{"compound": "monoclinic SrMo2O4(AsO4)2", "space_group": "P2_1/c", "method": "r²SCAN", "remark": "without LO-TO splitting", "highest zone-center phonon [cm⁻¹]": 1000}
{"compound": "triclinic AgPdO(PO4)", "space_group": "P-1", "method": "r²SCAN", "remark": "without LO-TO splitting", "highest zone-center phonon [cm⁻¹]": 1005}
{"compound": "cubic Cs2RbYF6", "space_group": "Fm-3m", "method": "r²SCAN", "remark": "has imaginary modes; without LO-TO splitting", "highest zone-center phonon [cm⁻¹]": 492}
{"compound": "rhombohedral Sr3CoInO6", "space_group": "R-3c", "method": "r2SCAN+U", "remark": "without LO-TO splitting", "highest zone-center phonon [cm⁻¹]": 585}